Calculated properties

(100)-oriented Cu2O carrying 5.6 OH/nm² in bridge sites (simulating copper's native oxide) relative to an amorphous SiO2 substrate carrying 4.1 OH/nm², initial uptake of HfCl4 after the inhibitor trimethoxy(propyl)silane (100 Pa; a layer with a one-molecule gap in each cell wherever it stays), precursor at 10 Pa | transition-state theory on r²SCAN+rVV10 (no better than guessing on published processes) (remark: this method missed its lab check on sticking probabilities; first steps on ideal surfaces, not a film's selectivity; one patch of a glass that a learned potential made; the slab has a lower form; this approach missed its lab check on selectivity) | log₁₀(r(oxidised Cu)/r(SiO2)), T = 150 °C 0.0 | log₁₀(r(oxidised Cu)/r(SiO2)), T = 250 °C 0.0 | log₁₀(r(oxidised Cu)/r(SiO2)), T = 350 °C 0.0